Calculated properties

wurtzite AlN (space group P63mc), Co on Al's site, charge +1, spin 5/2, about C3v symmetry, nucleus: Al with 4 N at 1.89 Å, 4.99 Å from the atom with the most spin by r2SCAN on HSE06 geometries → ²⁷Al C_Q 0.86 MHz, Voronoi spin population of the atom 0.000 electrons
α-Al2O3 (space group R-3c), interstitial Co, charge +2, spin 3/2, about Ci symmetry, nucleus: Al with 6 O at 1.82 to 1.99 Å and 1 Co at 2.25 Å, 2.25 Å from the atom with the most spin, mean of 2 alike by r2SCAN on HSE06 geometries → ²⁷Al C_Q -2.54 MHz, Voronoi spin population of the atom -0.009 electrons